Simulation summary

Formula & Symmetry & Functional & Magnetic moment [μB/atom] \\
\hline
TaCoNiRh & Pmmm, #47 & r²SCAN & 0.2 \\